First-principles data

perovskite SrHfO3 with 1 Zn for Hf and 1 O vacancy in 8 formula units, lowest arrangement found, stress-free, space group P1, pseudocubic axes a ≤ b ≤ c, single domain at 0 K and fixed strain
functional: r²SCAN+rVV10 with PBEsol's Born charges and ε∞
remark: not checked against measurements
dielectric constant along a between fields of ±1 MV/cm: 26.3
a-axis polarisation induced by a field of 1 MV/cm in the less polarisable sense: 2.24 μC/cm²
energy storage density at 1 MV/cm along the a axis, in the stiffer sense: 1.11 J/cm³
change in a-axis polarization from 0 to 1 MV/cm for the field polarity with the larger response: 2.24 μC/cm²
energy storage density (ESD) at 1 MV/cm in the softer of the ±a directions: 1.12 J/cm³

(Ba, Zr) co-substituted perovskite SrTiO$_{3}$ (6 Ba on Sr sites and 6 Zr on Ti sites per 8 formula units), one SQS cell, no residual stress, Cm, pseudocubic axes a ≤ b ≤ c, single domain, 0 K, strain held fixed
functional: PBEsol
remark: not checked against measurements; the cell is polar, so this may be a frozen ferroelectric's response; omits the quantum motion that keeps real SrTiO3 non-polar
effective k value along b over ±1 MV/cm: 84.4
change in b-axis polarization from 0 to 1 MV/cm, for the stiffer sign of the field: 6.64 μC/cm²
stored energy density U under an electric field of 1 MV/cm in the less polarizable sense along b: 3.09 J/cm³
field-induced polarization at 1 MV/cm along b in the softer sense: 8.13 μC/cm²
energy-storage density W at E = 1 MV/cm (E ∥ b, softer polarity): 3.97 J/cm³

Sr$_{5}$Hf$_{4}$O$_{13}$ member of the Ruddlesden-Popper homologous series, stress-free, space group Cmc2_1, ideal Ruddlesden-Popper cell axes a ≤ b, single domain at 0 K and fixed strain
functional: r²SCAN+rVV10 with PBEsol's Born charges and ε∞
remark: not checked against measurements
effective k value along b over ±1 MV/cm: 27.2
change in b-axis polarization from 0 to 1 MV/cm, for the stiffer sign of the field: 2.31 μC/cm²
stored energy density U under an electric field of 1 MV/cm in the less polarizable sense along b: 1.15 J/cm³
field-induced polarization at 1 MV/cm along b in the softer sense: 2.34 μC/cm²
energy-storage density W at E = 1 MV/cm (E ∥ b, softer polarity): 1.17 J/cm³

(Ga, F) co-substituted perovskite BaZrO$_{3}$ (1 Ga on Zr sites and 1 F on O sites per 8 formula units), most stable configuration found, fully relaxed, P1 symmetry, pseudocubic a ≤ b ≤ c, clamped single-domain values at 0 K
functional: LDA
remark: not checked against measurements; functionals disagree on whether it's polar; the cell is polar, so this may be a frozen ferroelectric's response; its symmetry isn't settled
ε$_{r}$ along c between E = −1 and +1 MV/cm: 44.9
induced polarization P$_{ind}$ at E = 1 MV/cm (along c, stiffer polarity): 3.86 μC/cm²
charged energy density at 1 MV/cm along c, in the less polarisable sense: 1.91 J/cm³
P(1 MV/cm) − P(0) along c in the softer sense: 3.92 μC/cm²
stored energy density W at E = 1 MV/cm (E ∥ c, softer sense): 1.96 J/cm³

perovskite SrZrO$_{3}$ with 1 Sr replaced by Mg in a supercell of 8 formula units, no residual stress, S.G. Pm, a ≤ b ≤ c in the pseudocubic frame, single domain at 0 K under constant strain
functional: LDA
remark: not checked against measurements
effective k value along b over ±1 MV/cm: 30.5
induced polarization ΔP along b at E = 1 MV/cm: 2.61 μC/cm²
stored energy density at 1 MV/cm along the b axis: 1.31 J/cm³

rock-salt MgO with 1 Sc for Mg and 1 N for O in 16 formula units, lowest arrangement found, stress-free, space group I4mm, pseudocubic axes a ≤ b ≤ c, single domain at 0 K and fixed strain
functional: PBEsol
remark: not checked against measurements; r2SCAN+rVV10 misses the rise in permittivity seen in real (Be,Mg)O films
ε$_{r}$ along c between E = −1 and +1 MV/cm: 11.7
c-axis induced polarization at E = 1 MV/cm: 0.94 μC/cm²
energy storage density at 1 MV/cm along c: 0.47 J/cm³

rocksalt SrO with 2 Sr replaced by Mg in a supercell of 16 formula units, one SQS cell, no residual stress, Cm, pseudocubic axes a ≤ b ≤ c, single domain, 0 K, strain held fixed
functional: r²SCAN+rVV10 with PBEsol's Born charges and ε∞
remark: not checked against measurements
dielectric constant along a between fields of ±1 MV/cm: 36.4
a-axis polarisation induced by a field of 1 MV/cm in the less polarisable sense: 3.09 μC/cm²
energy storage density at 1 MV/cm along the a axis, in the stiffer sense: 1.51 J/cm³
change in a-axis polarization from 0 to 1 MV/cm for the field polarity with the larger response: 3.18 μC/cm²
energy storage density (ESD) at 1 MV/cm in the softer of the ±a directions: 1.60 J/cm³

(Na, F) co-substituted perovskite BaTiO$_{3}$ (1 Na on Ba sites and 1 F on O sites per 8 formula units), lowest-energy configuration found, relaxed at zero stress, space group Cm, pseudocubic axes a ≤ b ≤ c, single domain, clamped, 0 K
functional: LDA
remark: the same calculation in r2SCAN+rVV10 missed its lab check; functionals give different space groups; seems to include a switch that may be irreversible; the cell is polar, so this may be a frozen ferroelectric's response
dielectric constant along a between fields of ±1 MV/cm: 229
a-axis polarisation induced by a field of 1 MV/cm in the less polarisable sense: 8.44 μC/cm²
energy storage density at 1 MV/cm along the a axis, in the stiffer sense: 3.55 J/cm³
change in a-axis polarization from 0 to 1 MV/cm for the field polarity with the larger response: 31.99 μC/cm²
energy storage density (ESD) at 1 MV/cm in the softer of the ±a directions: 6.13 J/cm³

Sc-doped anatase TiO$_{2}$ with 1 Sc on the Ti sublattice and 1 Li at interstitial sites per 16 f.u., lowest-energy configuration found, zero stress, Pmm2, a ≤ b along the ideal anatase axes, single domain, 0 K, clamped (constant strain)
functional: LDA
remark: the same calculation in r2SCAN+rVV10 missed its lab check; the cell is polar, so this may be a frozen ferroelectric's response
dielectric constant along a between fields of ±1 MV/cm: 61.9
field-induced polarization along a at 1 MV/cm: 5.39 μC/cm²
energy storage density (ESD) for a field of 1 MV/cm parallel to a: 2.63 J/cm³

Sr$_{5}$Zr$_{4}$O$_{13}$ member of the Ruddlesden-Popper homologous series, stress-free, space group Cmc2_1, ideal Ruddlesden-Popper cell axes a ≤ b, single domain at 0 K and fixed strain
functional: LDA
remark: not checked against measurements
effective k value along b over ±1 MV/cm: 30.3
change in b-axis polarization from 0 to 1 MV/cm, for the stiffer sign of the field: 2.58 μC/cm²
stored energy density U under an electric field of 1 MV/cm in the less polarizable sense along b: 1.29 J/cm³
field-induced polarization at 1 MV/cm along b in the softer sense: 2.60 μC/cm²
energy-storage density W at E = 1 MV/cm (E ∥ b, softer polarity): 1.30 J/cm³

Zr-site co-substituted SrZrO$_{3}$ perovskite (1 Zn + 2 Nb, 8-f.u. cell), most stable ordering found, relaxed to zero stress, space group P$\bar{1}$, pc axes ordered a ≤ b ≤ c, single domain at 0 K, clamped lattice
functional: PBEsol
remark: not checked against measurements
effective k value along b over ±1 MV/cm: 51.0
induced polarization ΔP along b at E = 1 MV/cm: 4.43 μC/cm²
stored energy density at 1 MV/cm along the b axis: 2.20 J/cm³

(Mg, La) co-substituted perovskite SrZrO$_{3}$ (1 Mg on Zr sites and 2 La on Sr sites per 8 formula units), most stable configuration found, fully relaxed, P1 symmetry, pseudocubic a ≤ b ≤ c, clamped single-domain values at 0 K
functional: r²SCAN+rVV10 with PBEsol's Born charges and ε∞
remark: not checked against measurements; the cell is polar, so this may be a frozen ferroelectric's response
dielectric constant along a between fields of ±1 MV/cm: 32.0
a-axis polarisation induced by a field of 1 MV/cm in the less polarisable sense: 2.74 μC/cm²
energy storage density at 1 MV/cm along the a axis, in the stiffer sense: 1.36 J/cm³
change in a-axis polarization from 0 to 1 MV/cm for the field polarity with the larger response: 2.74 μC/cm²
energy storage density (ESD) at 1 MV/cm in the softer of the ±a directions: 1.37 J/cm³

a (111) superlattice of perovskite BaTiO3 and CaTiO3, 1 and 1 cation planes in turn, stress-free, space group R3, pseudocubic axes a ≤ b ≤ c, single domain at 0 K and fixed strain
functional: LDA
remark: the same calculation in r2SCAN+rVV10 missed its lab check; the cell is polar, so this may be a frozen ferroelectric's response
out-of-plane dielectric constant between fields of ±1 MV/cm: 64.0
ΔP at 1 MV/cm normal to the layers, stiffer sense: 5.32 μC/cm²
energy density stored at 1 MV/cm normal to the layers, in the stiffer sense: 2.64 J/cm³
polarization change ΔP from a field of 1 MV/cm perpendicular to the layers, in the softer sense: 5.83 μC/cm²
energy density stored by a 1 MV/cm field perpendicular to the layers, in the softer (more polarizable) sense: 2.99 J/cm³

perovskite-type SrTiO$_{3}$/BaZrO$_{3}$ superlattice with (111) interfaces, alternating 2 and 2 cation layers, zero stress, P1, pseudocubic a ≤ b ≤ c, monodomain at 0 K, clamped
functional: LDA
remark: the same calculation in r2SCAN+rVV10 missed its lab check; functionals disagree on how polar it is; the cell is polar, so this may be a frozen ferroelectric's response; omits the quantum motion that keeps real SrTiO3 non-polar
out-of-plane dielectric constant between fields of ±1 MV/cm: 96.6
ΔP at 1 MV/cm normal to the layers, stiffer sense: 8.39 μC/cm²
energy density stored at 1 MV/cm normal to the layers, in the stiffer sense: 4.19 J/cm³
polarization change ΔP from a field of 1 MV/cm perpendicular to the layers, in the softer sense: 8.54 μC/cm²
energy density stored by a 1 MV/cm field perpendicular to the layers, in the softer (more polarizable) sense: 4.27 J/cm³

Ruddlesden-Popper Sr$_{4}$Ti$_{3}$O$_{10}$ with Ti-site Zr substitution (x = 2/2 per formula unit), most stable ordering found, relaxed to zero stress, space group P21/c, a ≤ b in the undistorted Ruddlesden-Popper cell, single domain at 0 K, clamped lattice
functional: r²SCAN+rVV10 with PBEsol's Born charges and ε∞
remark: this method missed its lab check; the Ruddlesden-Popper cell can't hold tilts that may lower it
effective k value along b over ±1 MV/cm: 149
induced polarization ΔP along b at E = 1 MV/cm: 13.06 μC/cm²
stored energy density at 1 MV/cm along the b axis: 3.86 J/cm³

perovskite BaTiO3 with 4 Sr for Ba and 4 Hf for Ti in 8 formula units, one quasi-random cell, stress-free, space group P1, pseudocubic axes a ≤ b ≤ c, single domain at 0 K and fixed strain
functional: r²SCAN+rVV10 with PBEsol's Born charges and ε∞
remark: this method missed its lab check; the cell is polar, so this may be a frozen ferroelectric's response
effective k value along b over ±1 MV/cm: 55.3
change in b-axis polarization from 0 to 1 MV/cm, for the stiffer sign of the field: 4.67 μC/cm²
stored energy density U under an electric field of 1 MV/cm in the less polarizable sense along b: 2.30 J/cm³
field-induced polarization at 1 MV/cm along b in the softer sense: 4.94 μC/cm²
energy-storage density W at E = 1 MV/cm (E ∥ b, softer polarity): 2.47 J/cm³